DFT results

Q: What does HSE06 give for Al replacing Ge or Si at the interface between Si0.5Ge0.5 and the Si(111) substrate (1.95×10¹⁴/cm²) (remark: the alloy is an ordered stand-in)?
A: The segregation energy (from the interior of Si) is -0.34 eV, the segregation energy (from the interior of Si0.5Ge0.5) is 0.03 eV and the partition energy (inside Si0.5Ge0.5 less inside Si) is -0.37 eV.

Q: What does r2SCAN give for interfacial Y_Ni in NiSi(100)/Si(111) (0.65×10¹⁴/cm²) (remark: another sort of site lies lower; the contact is strongly strained; an idealized interface; this method failed its lab check)?
A: The segregation energy (from the interior of NiSi) is -2.22 eV.

Task: estimate the r2SCAN result for In in place of Si at the interface of MoSi2(001) on Si(110) (0.8×10¹⁴ per cm²) (remark: the contact is strongly strained; the reference site may not be converged; an idealized interface; this method failed its lab check).
Answer: segregation energy (from the interior of Si) -1.50 eV and segregation energy (from the interior of MoSi2) -2.02 eV

Q: What does HSE06 give for substitutional Sn on Ge or Si sites at the Si/Si0.75Ge0.25(001) heterointerface (1.66×10¹⁴/cm²) (remark: the alloy is an ordered stand-in)?
A: The segregation energy (from the interior of Si0.75Ge0.25) is -0.01 eV, the segregation energy (from the interior of Si) is -0.02 eV, the partition energy (inside Si less inside Si0.75Ge0.25) is 0.01 eV and the shift of the band offsets (Si less Si0.75Ge0.25) is 0.00 eV.

Task: estimate the r2SCAN result for H as an interstitial at the interface of Au(001) on β-Ga2O3(100) (2.83×10¹⁴ per cm²) (remark: a lone dopant may differ; an idealized interface; this method failed its lab check on Si and Ge).
Answer: segregation energy (from the interior of β-Ga2O3) -1.25 eV, segregation energy (from the interior of Au) -0.69 eV, partition energy (inside Au less inside β-Ga2O3) -0.56 eV and shift of the electron barrier (doped less clean) 0.17 eV

Task: estimate the r2SCAN result for interfacial F interstitial, NiGe(212) on Ge(001) (0.78×10¹⁴/cm²) (remark: another sort of site lies lower; the contact is strongly strained; an idealized interface; this method failed its lab check).
Answer: segregation energy (from the interior of Ge) -1.15 eV and segregation energy (from the interior of NiGe) -2.35 eV

Task: estimate the HSE06 result for Se in place of P at the interface of Au(001) on InP(001) (1.43×10¹⁴ per cm²) (remark: the reference site may not be converged; a lone dopant may differ; an idealized interface; the same calculation in r2SCAN failed its lab check on Si and Ge).
Answer: segregation energy (from the interior of InP) -0.84 eV

Task: estimate the HSE06 result for Na as an interstitial at the interface of Si0.5Ge0.5 on Si(110) (1.19×10¹⁴ per cm²) (remark: the alloy is an ordered stand-in).
Answer: segregation energy (from the interior of Si) -0.26 eV, segregation energy (from the interior of Si0.5Ge0.5) 0.01 eV and partition energy (inside Si0.5Ge0.5 less inside Si) -0.27 eV

Task: estimate the HSE06 result for Sn in place of Si at the interface of Ti5Si3(0001) on Si(111) (1.95×10¹⁴ per cm²) (remark: another sort of site lies lower; the contact is strongly strained; a lone dopant may differ; an idealized interface; the same calculation in r2SCAN failed its lab check).
Answer: segregation energy (from the interior of Si) -0.72 eV, segregation energy (from the interior of Ti5Si3) -1.03 eV and partition energy (inside Ti5Si3 less inside Si) 0.32 eV

Task: estimate the HSE06 result for Bi substituting for Si at the NiSi(212)/Si(001) interface (1.69×10¹⁴/cm²) (remark: the contact is strongly strained; the reference site may not be converged; a lone dopant may differ; an idealized interface; the same calculation in r2SCAN failed its lab check).
Answer: segregation energy (from the interior of Si) -1.12 eV, segregation energy (from the interior of NiSi) -1.65 eV and partition energy (inside NiSi less inside Si) 0.53 eV

Q: What does r2SCAN give for Sb substituting for Si at the NiSi(212)/Si(001) interface (0.56×10¹⁴/cm²) (remark: the contact is strongly strained; the reference site may not be converged; an idealized interface; this method failed its lab check)?
A: The segregation energy (from the interior of Si) is -0.75 eV and the segregation energy (from the interior of NiSi) is -1.23 eV.

Task: estimate the HSE06 result for Sb-for-Si substitution at the abrupt interface of SiO2 with (111)-oriented Si (1.95×10¹⁴/cm²) (remark: a nearly equal site gives another shift; an idealized interface; this method failed its lab check).
Answer: segregation energy (from the interior of Si) -0.02 eV

Task: estimate the HSE06 result for Al in place of Si at the interface of CoSi2(110) on Si(110) (1.59×10¹⁴ per cm²) (remark: the contact is strongly strained; the reference site may not be converged; an idealized interface; the same calculation in r2SCAN failed its lab check).
Answer: segregation energy (from the interior of Si) -1.36 eV, segregation energy (from the interior of CoSi2) -0.32 eV and partition energy (inside CoSi2 less inside Si) -1.04 eV

Task: estimate the r2SCAN result for C in place of Si at the interface of CoSi2(001) on Si(001), with half a plane of Co (0.84×10¹⁴ per cm²) (remark: another sort of site lies lower; the contact is strongly strained; an idealized interface; this method failed its lab check).
Answer: segregation energy (from the interior of Si) -0.10 eV and segregation energy (from the interior of CoSi2) -2.26 eV

Q: What does HSE06 give for Si substituting for Ge at the NiGe(212)/Ge(001) interface (1.55×10¹⁴/cm²) (remark: the contact is strongly strained; an idealized interface; the same calculation in r2SCAN failed its lab check)?
A: The segregation energy (from the interior of Ge) is -0.34 eV, the segregation energy (from the interior of NiGe) is -0.05 eV and the partition energy (inside NiGe less inside Ge) is -0.29 eV.

Q: What does r2SCAN give for carbon substituted for nitrogen at the interface of AlN grown on GaN(0001) (2.85×10¹⁴/cm²)?
A: The segregation energy (from the interior of GaN) is -0.03 eV, the segregation energy (from the interior of AlN) is -1.19 eV and the partition energy (inside AlN less inside GaN) is 1.16 eV.